Relaxed structures from a DFT study of these cases:
- a 2-atom Au cluster on monolayer MoSe2
- a single Au adatom on monolayer MoSe2
- a 3-atom Au cluster on monolayer MoSe2
- a 4-atom Au cluster on monolayer MoSe2
- a 5-atom Au cluster on monolayer MoSe2
- a 6-atom Au cluster on monolayer MoSe2

They can include metastable forms and reference structures, such as a clean host or a free molecule. Learned potentials proposed many of the starting structures, and made any amorphous part.

A slab (Au5Mo16Se32, net moment 0.8 μB), relaxed in PBEsol:
53
Lattice="13.0708 0 0 6.5354 11.3196 0 0 0 21.5617" pbc="T T F"
Se 4.897 0.946 1.947
Se 8.162 0.945 1.948
Se 13.066 9.438 1.948
Se 16.341 9.432 1.943
Se 1.635 0.938 1.952
Se 11.436 0.94 1.958
Se 3.273 3.774 1.952
Se 6.538 3.775 1.954
Se 9.802 3.773 1.952
Se 13.07 3.773 1.955
Se 4.903 6.602 1.959
Se 8.173 6.601 1.956
Se 11.437 6.605 1.953
Se 14.707 6.606 1.958
Se 6.537 9.433 1.96
Se 9.803 9.43 1.954
Mo 6.528 0.004 3.612
Mo 1.644 2.824 3.615
Mo 4.906 2.827 3.616
Mo 8.169 2.828 3.617
Mo 11.428 2.828 3.617
Mo 3.272 5.655 3.624
Mo 6.54 5.659 3.62
Mo 9.806 5.658 3.62
Mo 13.068 5.668 3.618
Mo 8.172 8.486 3.62
Mo 11.439 8.491 3.617
Mo 14.705 8.507 3.609
Mo 17.969 8.492 3.62
Mo 6.541 11.318 3.624
Mo 9.808 11.317 3.616
Mo 16.324 11.311 3.609
Se 13.068 3.775 5.238
Se 1.644 0.938 5.289
Se 4.901 0.944 5.283
Se 8.159 0.94 5.279
Se 11.419 0.93 5.271
Se 3.277 3.767 5.289
Se 6.537 3.771 5.283
Se 9.796 3.772 5.294
Se 4.908 6.603 5.285
Se 8.173 6.601 5.285
Se 11.434 6.61 5.294
Se 14.708 6.625 5.271
Se 6.539 9.428 5.285
Se 9.806 9.433 5.283
Se 13.068 9.443 5.279
Se 16.336 9.434 5.285
Au 11.625 1.526 7.7
Au 12.964 3.835 7.691
Au 14.302 6.144 7.7
Au 12.232 2.702 9.977
Au 13.592 5.029 9.978

A slab (Au5Mo16Se32, net moment 0.5 μB), relaxed in rev-vdW-DF2:
53
Lattice="13.2148 0 0 6.6074 11.4444 0 0 0 21.7994" pbc="T T F"
Se 1.655 0.948 1.982
Se 11.562 0.949 1.985
Se 4.952 0.956 1.98
Se 8.252 0.956 1.98
Se 3.311 3.815 1.982
Se 6.61 3.817 1.986
Se 9.908 3.815 1.983
Se 13.215 3.814 1.983
Se 4.958 6.675 1.991
Se 8.261 6.675 1.989
Se 11.561 6.679 1.983
Se 14.87 6.679 1.985
Se 6.61 9.536 1.991
Se 9.911 9.534 1.987
Se 13.21 9.542 1.98
Se 16.52 9.536 1.974
Mo 14.867 8.599 3.648
Mo 16.505 11.436 3.648
Mo 0.006 -0.001 3.662
Mo 6.6 0.004 3.654
Mo 1.663 2.855 3.653
Mo 4.96 2.858 3.657
Mo 8.258 2.86 3.658
Mo 11.553 2.86 3.654
Mo 3.308 5.717 3.662
Mo 6.611 5.721 3.663
Mo 9.913 5.721 3.66
Mo 13.211 5.731 3.654
Mo 8.262 8.581 3.663
Mo 11.564 8.585 3.658
Mo 18.167 8.585 3.661
Mo 9.916 11.442 3.657
Se 1.662 0.95 5.339
Se 11.548 0.944 5.314
Se 4.955 0.954 5.334
Se 8.251 0.951 5.329
Se 3.312 3.808 5.339
Se 6.609 3.812 5.335
Se 9.905 3.814 5.343
Se 13.212 3.816 5.284
Se 4.959 6.676 5.336
Se 8.264 6.673 5.336
Se 11.561 6.681 5.343
Se 14.868 6.694 5.314
Se 6.609 9.534 5.336
Se 9.915 9.537 5.335
Se 13.213 9.546 5.329
Se 16.516 9.539 5.335
Au 11.76 1.525 7.803
Au 13.121 3.869 7.784
Au 14.478 6.216 7.804
Au 12.37 2.724 10.099
Au 13.751 5.085 10.099

A slab (Au6Mo16Se32), relaxed in r2SCAN+rVV10:
54
Lattice="13.2152 0 0 6.6076 11.4447 0 0 0 21.8" pbc="T T F"
Se 1.651 0.953 2.011
Se 4.956 0.954 2.007
Se 8.261 0.953 2.011
Se 11.563 0.951 2.004
Se 3.303 3.821 1.996
Se 6.609 3.821 1.996
Se 9.909 3.809 1.998
Se 13.217 3.809 1.998
Se 4.956 6.682 1.999
Se 8.257 6.677 1.995
Se 11.563 6.663 1.993
Se 14.87 6.678 1.995
Se 6.605 9.539 2.002
Se 9.908 9.541 1.993
Se 13.218 9.541 1.993
Se 16.521 9.539 2.003
Mo 11.563 8.577 3.639
Mo 4.956 2.876 3.651
Mo 8.257 2.871 3.658
Mo 11.563 2.86 3.661
Mo 14.87 2.871 3.657
Mo 6.606 5.728 3.655
Mo 9.903 5.715 3.651
Mo 13.224 5.715 3.651
Mo 16.521 5.729 3.655
Mo 4.956 8.583 3.661
Mo 8.259 8.582 3.654
Mo 14.867 8.582 3.654
Mo 9.911 11.44 3.662
Mo 13.215 11.439 3.663
Mo 16.526 11.441 3.664
Mo 19.816 11.441 3.664
Se 1.644 0.954 5.316
Se 4.955 0.968 5.308
Se 8.267 0.953 5.316
Se 11.563 0.955 5.325
Se 3.306 3.826 5.317
Se 6.605 3.826 5.317
Se 9.91 3.816 5.319
Se 13.217 3.817 5.319
Se 4.956 6.678 5.316
Se 8.259 6.677 5.317
Se 11.563 6.666 5.294
Se 14.868 6.677 5.317
Se 6.61 9.533 5.323
Se 9.916 9.521 5.306
Se 13.209 9.52 5.307
Se 16.516 9.533 5.323
Au 2.289 0.09 7.716
Au 7.621 0.09 7.715
Au 11.562 7.468 7.735
Au 4.955 0.272 7.882
Au 10.204 9.508 8.732
Au 12.923 9.507 8.731

A slab (Au6Mo16Se32), relaxed in r2SCAN+rVV10:
54
Lattice="13.2152 0 0 6.6076 11.4447 0 0 0 21.8" pbc="T T F"
Se 1.649 0.955 2.003
Se 4.953 0.956 1.995
Se 8.264 0.958 1.998
Se 11.565 0.955 2.006
Se 3.299 3.812 2
Se 6.602 3.811 1.997
Se 9.913 3.813 2.011
Se 13.215 3.812 2.003
Se 4.949 6.673 1.997
Se 8.258 6.675 2.005
Se 11.563 6.671 1.991
Se 14.868 6.673 1.995
Se 6.606 9.539 2.012
Se 9.907 9.539 1.991
Se 13.227 9.544 1.992
Se 16.525 9.539 1.999
Mo 11.569 8.587 3.636
Mo 3.305 0 3.654
Mo 6.61 0.011 3.65
Mo 9.912 0.001 3.662
Mo 13.215 0.009 3.665
Mo 1.652 2.861 3.661
Mo 4.95 2.859 3.657
Mo 8.25 2.858 3.658
Mo 11.571 2.857 3.665
Mo 6.595 5.715 3.652
Mo 9.916 5.726 3.66
Mo 13.216 5.723 3.654
Mo 16.514 5.718 3.657
Mo 8.265 8.585 3.66
Mo 14.878 8.58 3.651
Mo 18.163 8.576 3.658
Se 1.657 0.953 5.324
Se 4.954 0.953 5.317
Se 8.257 0.954 5.319
Se 11.562 0.954 5.326
Se 3.302 3.813 5.318
Se 6.598 3.811 5.318
Se 9.916 3.809 5.316
Se 13.217 3.82 5.324
Se 4.947 6.669 5.318
Se 8.249 6.67 5.306
Se 11.574 6.69 5.305
Se 14.865 6.675 5.317
Se 6.605 9.544 5.316
Se 9.929 9.54 5.305
Se 13.223 9.542 5.293
Se 16.518 9.535 5.319
Au 10.348 4.807 7.711
Au 12.539 9.15 7.737
Au 7.686 9.423 7.709
Au 8.858 7.024 7.889
Au 11.454 6.951 8.726
Au 10.093 9.306 8.731

A slab (Au6Mo16Se32), relaxed in r2SCAN+rVV10:
54
Lattice="13.2152 0 0 6.6076 11.4447 0 0 0 21.8" pbc="T T F"
Se 1.659 0.962 1.996
Se 4.958 0.956 2.01
Se 8.258 0.956 2.009
Se 11.557 0.962 1.995
Se 3.306 3.815 2.004
Se 6.607 3.812 2.005
Se 9.909 3.814 2.003
Se 13.215 3.815 2.003
Se 4.953 6.669 1.992
Se 8.263 6.669 1.992
Se 11.567 6.671 2.001
Se 14.865 6.671 2.001
Se 6.608 9.538 1.991
Se 9.923 9.541 2.003
Se 13.215 9.539 2
Se 16.508 9.54 2.003
Mo 13.215 0.016 3.642
Mo 8.268 8.573 3.643
Mo 18.162 8.573 3.642
Mo 3.302 0.007 3.662
Mo 9.913 0.007 3.662
Mo 1.653 2.864 3.659
Mo 4.956 2.863 3.665
Mo 8.258 2.863 3.664
Mo 11.56 2.864 3.659
Mo 3.304 5.722 3.659
Mo 6.607 5.725 3.652
Mo 9.911 5.721 3.658
Mo 13.215 5.719 3.66
Mo 11.576 8.576 3.657
Mo 14.854 8.576 3.657
Mo 13.215 11.441 3.666
Se 1.648 0.959 5.319
Se 4.955 0.956 5.323
Se 8.26 0.956 5.323
Se 11.567 0.959 5.319
Se 3.303 3.819 5.32
Se 6.608 3.823 5.318
Se 9.912 3.818 5.321
Se 13.215 3.814 5.317
Se 4.958 6.677 5.317
Se 8.259 6.676 5.317
Se 11.564 6.671 5.319
Se 14.867 6.671 5.32
Se 6.608 9.541 5.26
Se 9.919 9.526 5.303
Se 13.215 9.533 5.323
Se 16.512 9.527 5.303
Au 6.608 9.179 7.742
Au 9.299 9.154 7.758
Au 17.133 9.155 7.757
Au 5.194 8.651 9.962
Au 8.022 8.652 9.963
Au 6.608 8.188 12.099

A slab (Au6Mo16Se32), relaxed in r2SCAN+rVV10:
54
Lattice="13.2152 0 0 6.6076 11.4447 0 0 0 21.8" pbc="T T F"
Se 1.655 0.956 2.007
Se 4.952 0.958 2.007
Se 8.253 0.963 1.993
Se 11.571 0.963 1.994
Se 3.305 3.816 2.006
Se 6.606 3.816 2.006
Se 9.912 3.812 2.003
Se 13.216 3.815 2.003
Se 4.958 6.667 1.994
Se 8.261 6.667 2.001
Se 11.56 6.668 2.001
Se 14.865 6.667 1.994
Se 6.619 9.542 2.001
Se 9.912 9.54 1.996
Se 13.204 9.541 2.002
Se 16.518 9.533 1.991
Mo 9.912 0.014 3.64
Mo 4.967 8.573 3.642
Mo 14.855 8.573 3.644
Mo 6.609 0.009 3.66
Mo 13.214 0.009 3.661
Mo 1.653 2.864 3.663
Mo 4.955 2.864 3.665
Mo 8.259 2.863 3.661
Mo 11.565 2.863 3.661
Mo 6.607 5.723 3.662
Mo 9.911 5.717 3.661
Mo 13.215 5.722 3.66
Mo 16.519 5.727 3.659
Mo 8.274 8.576 3.653
Mo 11.549 8.576 3.654
Mo 9.911 11.441 3.665
Se 1.652 0.957 5.323
Se 4.956 0.955 5.323
Se 8.265 0.956 5.319
Se 11.558 0.956 5.319
Se 3.303 3.82 5.32
Se 6.608 3.817 5.322
Se 9.912 3.812 5.32
Se 13.216 3.817 5.321
Se 4.955 6.68 5.322
Se 8.262 6.673 5.32
Se 11.561 6.672 5.32
Se 14.866 6.678 5.321
Se 6.619 9.531 5.301
Se 9.911 9.533 5.322
Se 13.204 9.532 5.301
Se 16.519 9.54 5.254
Au 5.993 9.421 7.771
Au 13.83 9.408 7.771
Au 16.519 9.434 7.753
Au 15.106 9.319 10.032
Au 17.932 9.31 10.031
Au 16.519 9.209 12.217

A slab (Au6Mo16Se32), relaxed in PBEsol:
54
Lattice="13.0708 0 0 6.5354 11.3196 0 0 0 21.5617" pbc="T T F"
Se 3.267 3.777 1.949
Se 6.536 3.777 1.949
Se 4.902 6.608 1.947
Se 8.169 6.606 1.948
Se 14.705 6.606 1.948
Se 1.635 0.942 1.965
Se 4.902 0.942 1.967
Se 8.168 0.942 1.965
Se 11.437 0.943 1.952
Se 9.8 3.769 1.95
Se 13.074 3.769 1.95
Se 11.437 6.594 1.951
Se 6.535 9.434 1.953
Se 9.801 9.437 1.953
Se 13.073 9.437 1.953
Se 16.339 9.434 1.953
Mo 4.902 2.845 3.613
Mo 8.166 2.839 3.617
Mo 11.437 2.829 3.617
Mo 14.707 2.839 3.617
Mo 6.534 5.666 3.611
Mo 9.795 5.653 3.612
Mo 13.079 5.653 3.612
Mo 16.34 5.666 3.611
Mo 4.902 8.489 3.615
Mo 8.17 8.489 3.616
Mo 11.437 8.485 3.606
Mo 14.705 8.489 3.616
Mo 9.803 11.312 3.627
Mo 13.071 11.312 3.628
Mo 16.347 11.316 3.62
Mo 19.597 11.316 3.619
Se 1.621 0.94 5.281
Se 8.182 0.94 5.281
Se 11.437 0.945 5.286
Se 4.901 0.958 5.281
Se 3.269 3.788 5.282
Se 6.534 3.788 5.282
Se 9.803 3.774 5.283
Se 13.071 3.774 5.283
Se 4.902 6.605 5.278
Se 8.165 6.602 5.281
Se 11.437 6.594 5.264
Se 14.709 6.602 5.281
Se 6.535 9.43 5.286
Se 9.806 9.416 5.287
Se 13.068 9.416 5.287
Se 16.339 9.43 5.286
Au 2.236 0.07 7.629
Au 7.565 0.07 7.63
Au 11.436 7.396 7.666
Au 4.9 0.265 7.801
Au 10.085 9.412 8.711
Au 12.786 9.412 8.711

A slab (Au6Mo16Se32), relaxed in rev-vdW-DF2:
54
Lattice="13.2148 0 0 6.6074 11.4444 0 0 0 21.7994" pbc="T T F"
Se 11.563 0.95 1.99
Se 1.651 0.951 1.994
Se 4.956 0.954 1.992
Se 8.26 0.951 1.994
Se 3.303 3.821 1.979
Se 6.608 3.821 1.979
Se 9.911 3.809 1.981
Se 13.215 3.809 1.981
Se 4.956 6.682 1.982
Se 8.258 6.679 1.979
Se 11.563 6.666 1.978
Se 14.868 6.679 1.979
Se 6.606 9.539 1.988
Se 9.908 9.54 1.98
Se 13.218 9.54 1.98
Se 16.519 9.539 1.988
Mo 9.903 5.714 3.649
Mo 13.223 5.714 3.65
Mo 11.563 8.579 3.643
Mo 4.956 2.876 3.65
Mo 8.257 2.871 3.655
Mo 11.563 2.86 3.661
Mo 14.869 2.871 3.655
Mo 6.606 5.728 3.653
Mo 16.52 5.728 3.653
Mo 4.955 8.583 3.66
Mo 8.26 8.582 3.656
Mo 14.866 8.582 3.657
Mo 9.911 11.438 3.664
Mo 13.215 11.438 3.664
Mo 16.524 11.44 3.666
Mo 19.816 11.44 3.666
Se 1.646 0.955 5.329
Se 4.956 0.967 5.323
Se 8.265 0.955 5.329
Se 11.563 0.955 5.341
Se 3.305 3.827 5.331
Se 6.606 3.827 5.331
Se 9.909 3.816 5.333
Se 13.217 3.816 5.333
Se 4.956 6.677 5.33
Se 8.258 6.675 5.331
Se 11.563 6.667 5.308
Se 14.868 6.675 5.331
Se 6.609 9.532 5.339
Se 9.916 9.522 5.328
Se 13.21 9.523 5.328
Se 16.517 9.532 5.339
Au 2.264 0.091 7.782
Au 7.647 0.093 7.783
Au 11.561 7.414 7.813
Au 4.956 0.27 7.939
Au 10.189 9.483 8.796
Au 12.937 9.483 8.791

A slab (Au6Mo16Se32), relaxed in PBEsol:
54
Lattice="13.0708 0 0 6.5354 11.3196 0 0 0 21.5617" pbc="T T F"
Se 4.899 6.598 1.945
Se 8.171 6.598 1.945
Se 1.641 0.949 1.95
Se 4.902 0.944 1.963
Se 8.168 0.944 1.963
Se 11.429 0.949 1.95
Se 3.271 3.773 1.955
Se 6.535 3.772 1.956
Se 9.8 3.773 1.955
Se 13.071 3.771 1.953
Se 11.439 6.599 1.952
Se 14.703 6.599 1.952
Se 6.535 9.433 1.951
Se 9.813 9.437 1.959
Se 13.071 9.435 1.953
Se 16.328 9.437 1.959
Mo 3.266 0.006 3.625
Mo 9.805 0.006 3.625
Mo 13.071 0.017 3.605
Mo 1.636 2.833 3.617
Mo 4.903 2.833 3.622
Mo 8.168 2.833 3.622
Mo 11.435 2.833 3.617
Mo 3.268 5.66 3.617
Mo 6.535 5.664 3.612
Mo 9.803 5.66 3.616
Mo 13.071 5.656 3.616
Mo 8.178 8.479 3.607
Mo 11.449 8.482 3.617
Mo 14.692 8.482 3.617
Mo 17.963 8.479 3.607
Mo 13.071 11.317 3.625
Se 6.535 9.436 5.234
Se 4.902 0.948 5.288
Se 8.168 0.948 5.288
Se 1.63 0.952 5.285
Se 11.44 0.952 5.285
Se 3.267 3.777 5.284
Se 6.535 3.782 5.283
Se 9.804 3.777 5.284
Se 13.071 3.773 5.281
Se 4.902 6.604 5.285
Se 8.169 6.603 5.285
Se 11.439 6.596 5.284
Se 14.702 6.596 5.284
Se 9.813 9.419 5.275
Se 13.071 9.428 5.288
Se 16.329 9.418 5.275
Au 9.215 9.037 7.705
Au 16.927 9.037 7.705
Au 6.536 9.053 7.692
Au 5.133 8.529 9.909
Au 7.939 8.531 9.91
Au 6.536 8.092 12.051

A slab (Au6Mo16Se32), relaxed in rev-vdW-DF2:
54
Lattice="13.2148 0 0 6.6074 11.4444 0 0 0 21.7994" pbc="T T F"
Se 1.659 0.961 1.979
Se 4.958 0.955 1.993
Se 8.257 0.955 1.993
Se 11.556 0.961 1.979
Se 3.307 3.815 1.988
Se 6.607 3.812 1.988
Se 9.908 3.814 1.987
Se 13.215 3.814 1.986
Se 4.952 6.669 1.976
Se 8.262 6.669 1.976
Se 11.565 6.672 1.985
Se 14.865 6.672 1.985
Se 6.607 9.537 1.978
Se 9.922 9.54 1.988
Se 13.215 9.538 1.984
Se 16.508 9.54 1.988
Mo 13.215 0.017 3.642
Mo 8.268 8.572 3.645
Mo 18.162 8.572 3.645
Mo 3.302 0.007 3.662
Mo 9.913 0.007 3.662
Mo 1.654 2.864 3.659
Mo 4.957 2.863 3.664
Mo 8.258 2.864 3.663
Mo 11.561 2.864 3.658
Mo 3.304 5.722 3.658
Mo 6.607 5.725 3.652
Mo 9.911 5.722 3.658
Mo 13.215 5.718 3.659
Mo 11.575 8.576 3.657
Mo 14.854 8.576 3.658
Mo 13.215 11.441 3.665
Se 1.648 0.96 5.334
Se 4.955 0.956 5.338
Se 8.26 0.957 5.338
Se 11.567 0.96 5.334
Se 3.303 3.819 5.335
Se 6.608 3.824 5.333
Se 9.912 3.819 5.335
Se 13.215 3.814 5.332
Se 4.957 6.676 5.334
Se 8.258 6.676 5.333
Se 11.565 6.67 5.334
Se 14.865 6.67 5.335
Se 6.607 9.541 5.28
Se 9.918 9.526 5.319
Se 13.215 9.533 5.339
Se 16.512 9.526 5.32
Au 9.324 9.145 7.82
Au 17.106 9.144 7.819
Au 6.608 9.171 7.798
Au 5.181 8.628 10.044
Au 8.034 8.63 10.044
Au 6.607 8.131 12.196
